Simulation summary

At the rev-vdW-DF2 level, the band of the O-H stretch of OH bonded to Hf and Si (one mode per cell) at the reacting site after the step O-H* + Hf(OiPr)4 → O-Hf(OiPr)3* + iPrOH on (101)-oriented alpha-cristobalite SiO₂ with 4.9 Q3 Si-OH surface sites per nm² (1.6 nm² cell) (remark: the product may have lower forms) shows a mean bond distance of the stretching bonds of 0.979 angstrom.